DFT results

Crystal; Case; Theory; Remark; Shortest interfacial Ru–Ru bond (adsorbate–surface) [angstrom]; Shortest C(adsorbate)-Ru(surface) bond length [angstrom]; Shortest H(adsorbate)-Ru(surface) bond length [angstrom]; Largest Ru-C bond length change upon adsorption [angstrom]; Largest C-H bond length change upon adsorption [angstrom]; Largest change in C-C bond length on adsorption [angstrom]
(2,4-dimethylpentadienyl)(ethylcyclopentadienyl)ruthenium adsorbed on bare Ru(0001); molecular adsorption, coverage 0.99 nm⁻²; r2SCAN+rVV10; partly dissociated, with a bond stretched by over 18%; 2.58; 2.14; 1.82; 0.802; 0.105; 0.075